Q: What does r2SCAN give for Al at the Σ3 (111)[1-10] symmetric tilt grain boundary (coherent twin) in fcc Cu (substituting for Cu, 1.51 solute atoms per nm²) (remark: the solute's site lies off the boundary plane)?
A: The shortest Al-Cu distance is 2.54 Å, the Bader charge of the Al solute is 1.75 e and the expansion normal to the boundary, relative to the clean one is 0.02 Å.